{"formula": "TaN", "sg": "Fm-3m, no. 225", "case": "free-standing [100] nanowire (d = 0.99 nm), 32 atoms per unit cell, composition Ta16N16, T = 300 K, transport along the wire axis", "xc": "PBEsol on rescaled r2SCAN geometries", "remark": "not checked against measurements; functionals differ widely on its moments", "Sharvin conductance at a Fermi-level offset of -0.2 eV [G₀]": 8.99, "Sharvin conductance at a Fermi-level offset of -0.1 eV [G₀]": 8.54, "Sharvin conductance at a Fermi-level offset of +0.1 eV [G₀]": 8.28, "Sharvin conductance at a Fermi-level offset of +0.2 eV [G₀]": 7.37}
{"formula": "PtSi", "sg": "Pnma", "case": "free-standing 0.95 nm diameter [001] nanowire, 28 atoms per repeat, as Pt14Si14, 300 K, current along the wire", "xc": "r²SCAN", "remark": "not checked against measurements; partly reconstructed from the ideal cut", "Sharvin conductance at a Fermi-level offset of -0.2 eV [G₀]": 1.72, "Sharvin conductance at a Fermi-level offset of -0.1 eV [G₀]": 1.27, "Sharvin conductance at a Fermi-level offset of +0.1 eV [G₀]": 2.88, "Sharvin conductance at a Fermi-level offset of +0.2 eV [G₀]": 1.76}
{"formula": "Al3Ir", "sg": "P63/mmc, no. 194", "case": "free-standing [10-10] nanowire (d = 0.92 nm), 32 atoms per unit cell, composition Al24Ir8, T = 300 K, transport along the wire axis", "xc": "PBEsol on rescaled r2SCAN geometries", "remark": "not checked against measurements; partly reconstructed from the ideal cut", "ballistic conductance [G₀]": 3.16, "ballistic conductance per unit cross-sectional area [×10¹⁵ S/m²]": 0.371, "bulk-normalized ballistic conductance per area": 1.40, "conductivity relative to bulk at the same constant relaxation time": 0.696}
{"formula": "Re", "sg": "P63/mmc, no. 194", "case": "free-standing [2-1-10] nanowire (d = 1.25 nm), longitudinal transport at 300 K, 23 atoms per period", "xc": "RPBE on rescaled r2SCAN geometries", "remark": "not checked against measurements", "ballistic conductance [G₀]": 18.7, "ballistic conductance per unit cross-sectional area [×10¹⁵ S/m²]": 1.16, "bulk-normalized ballistic conductance per area": 1.06, "conductivity relative to bulk at the same constant relaxation time": 0.820}
{"formula": "AuAl2", "sg": "Fm-3m", "case": "free-standing 1.07 nm diameter [110] nanowire, 21 atoms per repeat, as Al14Au7, 300 K, current along the wire", "xc": "PBEsol + non-self-consistent spin-orbit coupling on rescaled r2SCAN geometries", "remark": "not checked against measurements; partly reconstructed from the ideal cut", "Sharvin conductance at a Fermi-level offset of -0.2 eV [G₀]": 6.15, "Sharvin conductance at a Fermi-level offset of -0.1 eV [G₀]": 5.73, "Sharvin conductance at a Fermi-level offset of +0.1 eV [G₀]": 6.07, "Sharvin conductance at a Fermi-level offset of +0.2 eV [G₀]": 6.32}
{"formula": "Al3Hf", "sg": "I4/mmm, no. 139", "case": "free-standing [100] nanowire (d = 1.49 nm), D0₂₂ phase, 40 atoms per 1D cell, Al30Hf10, 300 K, j ∥ wire axis", "xc": "PBEsol + non-self-consistent spin-orbit coupling on rescaled r2SCAN geometries", "remark": "not checked against measurements; partly reconstructed from the ideal cut; functionals differ widely on its moments; run without spin, though it may be magnetic", "ballistic conductance [G₀]": 5.47, "ballistic conductance per unit cross-sectional area [×10¹⁵ S/m²]": 0.245, "bulk-normalized ballistic conductance per area": 0.477, "conductivity relative to bulk at the same constant relaxation time": 0.134}
{"formula": "Pt2Al3", "sg": "P-3m1", "case": "free-standing 0.81 nm diameter [0001] nanowire, 17 atoms per repeat, as Al10Pt7, 300 K, current along the wire", "xc": "RPBE on rescaled r2SCAN geometries", "remark": "not checked against measurements", "Sharvin conductance at a Fermi-level offset of -0.2 eV [G₀]": 3.66, "Sharvin conductance at a Fermi-level offset of -0.1 eV [G₀]": 2.86, "Sharvin conductance at a Fermi-level offset of +0.1 eV [G₀]": 6.25, "Sharvin conductance at a Fermi-level offset of +0.2 eV [G₀]": 5.99}
{"formula": "Ni2Si", "sg": "Pnma, no. 62", "case": "free-standing [100] nanowire (d = 0.64 nm), 15 atoms per unit cell, composition Ni10Si5, T = 300 K, transport along the wire axis", "xc": "r²SCAN", "remark": "not checked against measurements; partly reconstructed from the ideal cut; magnetic here, unlike the bulk, perhaps spuriously; functionals differ widely on its moments", "Sharvin conductance at a Fermi-level offset of -0.2 eV [G₀]": 2.17, "Sharvin conductance at a Fermi-level offset of -0.1 eV [G₀]": 2.36, "Sharvin conductance at a Fermi-level offset of +0.1 eV [G₀]": 2.51, "Sharvin conductance at a Fermi-level offset of +0.2 eV [G₀]": 2.59}